With ωB97X-D3(BJ), we obtain for the gas-phase insertion reaction of SiCl2 with SiCl4 giving Si2Cl6 a reaction entropy at 298 K and 1 bar of -168.0 J/(mol K) and a zero-point contribution to the reaction enthalpy of 5.7 kJ/mol.

With DFT-PBEsol, we obtain for a kink in the B step (close-packed, with a triangular microfacet) on the (111) surface of Ir [Fm-3m] (unreconstructed, from the vicinal (9 11 5) surface with kinks 6.8 Å apart and terraces 7.8 Å wide, for the Ir atom with 7 neighbours within 3.25 Å) an outward displacement from the bulk site (normal to the vicinal surface) of -0.15 Å, a mean change in its bond lengths from the bulk of -2.7 % and a centre of its occupied d states (relative to the Fermi level) of -3.00 eV.

Calculations on the reaction Si2H6* → SiH3SiH2* + H* on Ni/Si-terminated NiSi(111) precovered with 1.9 acac per nm² (1.54 nm² cell, acac: acetylacetonate) with RPBE//rev-vdW-DF2 (remark: getting through the layer probably has a higher barrier; no saddle, as the path falls straight to the products; the reactant is unbound in this method, so this means little) yield an energy of the proposed path's top above the adsorbed reactant of 0.42 eV.

With B2GP-PLYP-D3(BJ)//ωB97X-D3(BJ), we obtain for the gas-phase dissociative electron attachment e⁻ + CF2ClBr → CF2Br + Cl⁻ (remark: not checked against measurements) a thermochemical threshold energy at 0 K of -0.20 eV.

With harmonic transition-state theory on RPBE//rev-vdW-DF2, we obtain for F transfer from adsorbed SiF3N(CH3)2 to the Mo/Si-terminated tetragonal MoSi2(110) surface to give SiF2N(CH3)2* and F* (remark: DFT didn't follow the whole path) a log10 of the backward rate constant in s⁻¹ (300 °C, per site at unit coverages) of 3.0 and a log10 of the reaction probability per collision from the gas (300 °C) of -15.5.

With ωB97M-V/SMD//B3LYP-D4 with 12 explicit outer waters, we obtain for RuO4⁻ (aq) (tetrahedral, doublet) a mean total intrinsic atomic orbital charge on the outer waters of -0.23 e.

Calculations on the gas-phase ligand exchange SiCl(CH3)3 + Si2H6 → SiHCl(CH3)2 + CH3SiH2SiH3 with PW6B95-D3(BJ)//ωB97X-D3(BJ) (remark: not checked against measurements) yield a reaction enthalpy at 298 K of 12.0 kJ/mol.

Calculations on the electron-attachment-induced fragmentation of vapor-phase TiF2(NH3) into TiF(NH3)⁻ and neutral F with r2SCAN-D4//ωB97X-D3(BJ) (remark: not checked against measurements) yield a thermochemical threshold energy at 0 K of 6.13 eV.